r²SCAN+D4, averaged at 300 K run on hexagonal GeI2 (space group P6_3/mmc) finished: mean hole mass = 1.07 mₑ
r²SCAN+rVV10, averaged at 300 K run on PbHgO2 (space group Pnma) finished: mean hole mass = 1.83 mₑ
r²SCAN+D4, averaged at 300 K run on rhombohedral Br3RhTe6 (space group R-3c) finished: mean hole mass = 0.95 mₑ
r²SCAN+rVV10, averaged at 300 K run on orthorhombic HNaS (space group Imm2) finished: mean hole mass = 1.45 mₑ